Simulation summary

H atom loss from gaseous GaH2(NH3) to form GaH(NH3)
functional: r2SCAN-D4//ωB97X-D3(BJ)
remark: not checked against measurements
bond dissociation energy at 0 K: 2.14 eV

the gas-phase dissociative electron attachment e⁻ + TiH2 → TiH⁻ + H
functional: CCSD(T)//ωB97X-D3(BJ)
remark: not checked against measurements
thermochemical threshold energy at 0 K: 1.96 eV